According to HSE06, a Ga vacancy with added H near the interface of amorphous SiO2 on amorphous InGaZnO4 (2.6 Å into the amorphous InGaZnO4 from interface 1) (remark: one site in one model; includes a wider rearrangement of the stack; not checked against measurements) has a binding energy (positive if bound) relative to interstitial H 6.0 Å into the amorphous InGaZnO4 (Fermi level at mid-gap of amorphous InGaZnO4) of 0.69 eV and a binding energy (positive if bound) relative to interstitial H 6.0 Å into the amorphous InGaZnO4 (Fermi level at the CBM of amorphous InGaZnO4) of 0.87 eV.